First-principles data

CmAs [Fm-3m], (001) surface, 8.7 Å film; HISS; theoretical band gap 0.00 eV